First-principles data

crystal & space group & system & theory & remark & result \\
\hline
TiSn3S5Se3 & P1 & neutral Sn vacancy (site 1 of 3), 24-atom cell, from the pure elements & r2SCAN-L & doubtful: it includes the strain energy of another functional's geometry & defect formation energy 3.0 eV \\
AuAl7 & Fm-3m & Zn substituting for Al (next to 12 Al), 1 in 56 & optB88-vdW & doubtful: it includes the strain energy of another functional's geometry & substitution energy E_sub 0.2 eV \\
CoCNO2H5Cl2 & C2/c & - & DFT-HSE06 & - & calculated largest gap near E_F 4.371 eV; calculated occupied-unoccupied gap 4.371 eV; maximum spin magnetic moment on a single atom 2.668 Bohr magnetons \\
ordered Hg0.875Zn0.125Te & #6 & point defect P_Te (site 4 of 8), site fraction 1/16 & DFT-PBEsol & - & substitution energy E_sub 0.8 eV \\
K2TiO3 & #63 & point defect Zr_Ti, site fraction 1/6 & DFT-HSE06 & - & calculated largest gap near E_F 5.324 eV; calculated occupied-unoccupied gap 5.324 eV \\
Cd5SSe4 & C2/m & - & DFT-r2SCAN & - & heat of formation -0.7 eV per atom \\
Sr2Au3Al6 & #157 & - & AM05 & - & density of states N(E) averaged over approximately E_F ± 0.4 eV 0.423 states/eV per atom \\
Y2PdGa & #11 & neutral point defect V_Y (next to 4 Ga and 3 Pd), 32-atom simulation cell & DFT-PBEsol & - & density of states N(E) averaged over approximately E_F ± 0.4 eV 0.725 states/eV per atom \\